## O at the Σ3 (112)[1-10] symmetric tilt grain boundary in fcc Ir, interstitial, 1.38 solute atoms per nm²
r2SCAN results
nearest-neighbour O–Ir spacing (minimum): 1.89 angstrom
Q$_{Bader}$ of solute O: -0.91 e
change in grain boundary normal expansion with respect to the clean boundary: 0.11 angstrom